Simulation summary

polar orthorhombic (Pca21) Hf0.5Zr0.5O2 with Mg on 6.25% of the cation sites and Ta on 12.5% of the cation sites, stress-free, one quasi-random Hf13Zr13Ta4Mg2O64 cell, uniform polarization reversal through the tetragonal structure by HSE06 on r²SCAN+rVV10 geometries (remark: not checked against measurements; the tetragonal structure is distorted) → switching barrier 49.4 meV per formula unit
3C-SiC (space group F-43m) doped with 3.0×10²¹ cm⁻³ Pb occupying 6.25% of the Si sites, neutral dopants arranged periodically, fixed undoped r2SCAN cell, without spin-orbit interaction by LAK on r²SCAN geometries (remark: not checked against measurements) → number of free carriers per dopant in the host's bands 0.00